Computed values

## Ti3V3Al2C4 in P-3m1
PET-MAD-S 1.6 (machine-learned potential) results
lowest optical-branch frequency at the BZ center (negative for an imaginary mode): 82.86 cm-1

## MgMn9Zn2O16 in C2
PBE+U results
volume per atom: 11.4 Å³ per atom

## Cs2OsBr6 in Fm-3m
DFT-PBEsol results
remark: without LO-TO splitting
highest phonon wavenumber at q = 0 (without LO–TO splitting): 218 cm-1

## Hf4VN5 in R-3m
DFT-PBEsol results
electronic DOS in a window of about ±0.2 eV centered on the Fermi energy: 0.408 states/eV per atom

## HFeS2 in Cmcm
DFT-r2SCAN results
remark: doubtful
computed band gap Eg: 0.00 eV

## Sr2ZrTiO6 in P4/mcc
PW91 results
volume per atom: 13.2 Å³ per atom

## W2NbCN2 in Cm, Cm order with 44% unlike pairs
DFT-PBE results
volume per atom: 11.3 Å³ per atom

## GeSi5N8 in Pm, (001) biaxial strain, ε = +1.5%
HSE06@PBE results
computed band gap Eg: 5.33 eV

## Ga5BAs6 in P3m1
DFT-PBEsol results
enthalpy of formation: -0.15 eV per atom

## Mn5AgF12 in Cmmm
PBE+U results
net magnetization: 1.33 μ_B/atom

## RhCuAl2 in P4/mmm
MACE-MPA-0 (machine-learned potential) results
volume per atom: 13.3 Å³ per atom

## hexagonal BN, (0001) biaxial strain, ε∥ = +2.4%, ε⊥ = 0
DFT (LDA) results
remark: doubtful
direction-averaged hole mass mh (harmonic mean): 0.925 m_0